DFT results

| Crystal | Symmetry | System | Functional | Remark | Result | observed |
|---|---|---|---|---|---|---|
| TiTaAl₄ intermetallic | Amm2 | - | r2SCAN | - | cell length a 3.981 Å; b lattice parameter 3.909 Å; cell length c 12.16 Å | - |
| CSi₃ | P3m1 | arsenic-on-carbon substitution (As_C) (site 1 of 2), 1-in-8 replacement | PBEsol | - | density of states within about 0.4 eV of the Fermi energy 0.163 states/eV per atom | - |
| ordered AlTe₀.₅Se₀.₅ | - | bismuth-on-selenium substitution (Bi_Se) in a sheet, 1-in-12 replacement | HSE06 | - | computed largest energy gap near the Fermi level 1.401 eV; computed gap between the highest occupied and lowest unoccupied levels 0.906 eV; total spin magnetic moment of the cell 1 μ_B; maximum local spin moment 0.277 μ_B | - |
| ordered CdS₀.₂Te₀.₈ | Imm2 | - | PBEsol | - | ρ 5.715 g cm⁻³; mean NN distance 2.698 Å; cell length a 4.503 Å; b lattice parameter 22.54 Å; cell length c 6.324 Å; average bond length from Cd to its 4 closest atoms 2.757 Å | - |
| GeSi₂O₆ | C2 | neutral vacancy on the silicon sublattice (V_Si), 36 atoms per supercell, pure elements as reference | PET-OMat-S (machine-learned potential) | - | E_form 15.42 eV | - |
| CaCd₃ intermetallic | Pm3̄m | neutral vacancy on the cadmium sublattice (V_Cd), supercell size: 32 atoms | r2SCAN | - | average displacement of first-nearest-neighbor atoms away from the defect site 0.077 Å; largest displacement magnitude among host-lattice atoms 0.231 Å | - |
| strontium magnesium nitride SrMg₂N₂ | P3̄m1 | neutral strontium self-interstitial (Srᵢ), supercell size: 30 atoms | r2SCAN | doubtful: the moment doesn't fit the electron count, so bands are partly filled on this k-mesh | total spin magnetic moment of the cell 1.125 μ_B; maximum local spin moment 0.038 μ_B | - |
| ZnSiAsBi | R3m | (112̄0) surface plane, d_slab = 4.2 Å | PBEsol | - | surface energy 0.50 J/m2 | - |
| ordered W₀.₅Mo₀.₅Se₂ | C2/m | 2D form, number of layers: 1 | LDA | - | electron affinity 3.98 eV | - |
| LaScTa2O8 | C222 | - | LAK | doubtful: it includes the strain energy of another functional's geometry | enthalpy of mixing ΔH_mix from the I4̄m2 end members ScTaO₄ and LaTaO₄ 13.51 meV per atom | - |
| ZrHfCN | P4/mmm | (110) surface plane, d_slab = 9.2 Å | PBEsol | - | workfunction 3.14 eV | - |
| 4H-gallium selenide | - | 2D form, thickness of 4 layers | PBE+D3(BJ) | - | valence band maximum below the vacuum level 5.24 eV | GaSe (phase not stated): ionisation energy 5.4 eV |
| SnK₈Si₃O₁₂ | Pm | - | r2SCAN | doubtful | formation enthalpy -2.26 eV per atom | - |
| CdMgSTe | R3m | (112̄0) surface plane, d_slab = 8.6 Å | r2SCAN | - | electron affinity 3.73 eV | - |
| ordered Mg₀.₅Cd₀.₅O | P4/mmm | - | PET-MAD-S 1.6 (machine-learned potential) | - | modulus of rigidity (Hill average) 74.03 GPa; Hill-averaged Young's modulus 190.6 GPa; enthalpy of mixing ΔH_mix from the Fm3̄m end members CdO and MgO 142.2 meV per atom; Voigt-Reuss-Hill Poisson ratio ν_VRH 0.287; longitudinal acoustic velocity (polycrystalline average) 6.392 km/s; transverse acoustic velocity v_T in polycrystalline form 3.494 km/s | - |
| HfMoN2 | P-6m2 | - | PBEsol | - | density of states within about 0.2 eV of the Fermi energy 0.289 states/eV per atom; mean Fermi velocity ⟨v_F⟩ 2.418 10⁵ m/s; modulus of rigidity (Hill average) 196.4 GPa; Hill-averaged Young's modulus 487.7 GPa; elastic stiffness constant C11 551.7 GPa; elastic stiffness constant C12 184.3 GPa | - |
| sinoite (disilicon dinitride oxide) | - | (010) surface plane, d_slab = 5.5 Å | LDA | - | valence band maximum below the vacuum level 6.65 eV | - |
| indium copper oxide InCu₃O₂ | R3̄m | (0001) surface plane, d_slab = 6.5 Å | PBE+U | - | electron affinity 3.48 eV | - |
| ordered AlSb₀.₅P₀.₅ | R3m | (112̄0) surface plane, d_slab = 4.1 Å | HSE06 | - | valence band maximum below the vacuum level 6.01 eV | - |
| SnMg₂SiN₄ | I4̄ | neutral vacancy on the magnesium sublattice (V_Mg) (site 1 of 2), 32 atoms per supercell, pure elements as reference | SCAN | doubtful: it includes the strain energy of another functional's geometry | E_form 5.70 eV | - |
| FePtGa2 | P4/mmm | (110) surface, 10.5 Å film | PBEsol | doubtful | density of states within about 0.2 eV of the Fermi energy 0.705 states/eV per atom | - |
| antimony telluride (Sb₂Te₃) | Pnma | 2D form, number of layers: 1 | PBE0@PBE | - | valence band maximum below the vacuum level 5.38 eV | - |
| GeSi₂N₄ | Pm | neutral vacancy on the nitrogen sublattice (V_N) (site 5 of 8), 28 atoms per supercell, pure elements as reference | PBE | - | E_form 5.29 eV | - |
| AlGa₂P₂As | I4̄m2 | (100) surface plane, d_slab = 7.8 Å | r2SCAN | - | valence band maximum below the vacuum level 5.57 eV | - |
| potassium tantalum niobium oxide K₂TaNbO₆ | P4/mmm | neutral vacancy on the oxygen sublattice (V_O) (next to 2 Ta), 30 atoms per supercell, pure elements as reference | LDA | - | E_form 6.21 eV | - |
| Ga₂Te₂Se | Cc | - | MACE-MPA-0 (machine-learned potential) | - | Debye temperature from elastic constants 182.4 K | - |
| ordered Ta₀.₇₅Nb₀.₂₅ | Fm3̄m | - | PBEsol | - | ρ 14.96 g cm⁻³; mean NN distance 2.840 Å; cell length a 6.559 Å; average bond length from Ta to its 8 closest atoms 2.840 Å; average bond length from Nb to its 8 closest atoms 2.840 Å | - |
| SiGeN2O | P21 | As substituting for O, 16.7% As | PBEsol | - | total spin magnetic moment of the cell 1 μ_B; maximum local spin moment 0.369 μ_B | - |
| BiAsSeTe₂ | - | 2D form | rVV10 | doubtful | electron affinity 4.97 eV | - |
| BiSb₃Te₆ | - | 2D form | PBE | - | valence band maximum below the vacuum level 5.11 eV | - |
| ordered ZnS₀.₄Te₀.₆ | R3m | (112̄0) surface plane, d_slab = 4.1 Å | LDA | - | valence band maximum below the vacuum level 5.74 eV | - |
| LuNiBi | I-4m2 | Si substituting for Bi, under -1% of biaxial strain in the (001) plane, 1 in 8 | PET-OMAD-S (machine-learned potential) | - | substitution energy -0.12 eV | - |